First-principles data

We ran r²SCAN on vacancy-mediated Cr diffusion in TaSi$_2$ (tantalum disilicide) [P6$_2$22] (replacing tantalum, with a tantalum-site vacancy as its partner) (remark: this method missed its lab check; an upper bound; a lower path may be missing) and found that its extrinsic diffusion activation energy (fixed vacancy concentration) is 5.45 eV.
We ran optB86b-vdW on r2SCAN geometries on Sb migration by the vacancy mechanism in Mo2C [Pbcn] (on Mo's site, paired with a vacancy of Mo, axes a < c < b) (remark: the same calculation in r2SCAN missed its lab check) and found that its extrinsic diffusion activation energy (fixed vacancy concentration) is 2.04 eV.
When vacancy-mediated Be diffusion in NbAl$_3$ (niobium trialuminide) [I4/mmm] (replacing aluminum, with an aluminum-site vacancy as its partner) is calculated with PBEsol on r2SCAN geometries (remark: the same calculation in r2SCAN missed its lab check), the extrinsic diffusion activation energy (fixed vacancy concentration) is 1.29 eV.
We ran optB86b-vdW on r2SCAN geometries on vacancy-mediated Fe diffusion in Ti$_2$AlN [P6$_3$/mmc] (replacing aluminum, with an aluminum-site vacancy as its partner) (remark: the same calculation in r2SCAN missed its lab check) and found that its extrinsic diffusion activation energy (fixed vacancy concentration) is 0.82 eV.